Computed values

At the harmonic transition-state theory on RPBE//rev-vdW-DF2 level, the reaction Ru(EtCp)2* + O* → Ru(cyclo[C(CHCH3)CHCHCHCH])(EtCp)* + OH* on Ru(0001) (remark: no saddle, and the path may rise further) shows a log10 of the forward rate constant in s⁻¹ (200 °C, per site at unit coverages) of -2.7, a log10 of the forward rate constant in s⁻¹ (300 °C, per site at unit coverages) of 0.0, a log10 of the forward rate constant in s⁻¹ (400 °C, per site at unit coverages) of 2.0 and a log10 of the backward rate constant in s⁻¹ (300 °C, per site at unit coverages) of -2.3.